Calculated properties

Task: estimate the r²SCAN+rVV10 result for NiGe(001)/CdTe(100) (remark: this method failed a lab check: work of separation).
Answer: work of separation 1.13 J/m²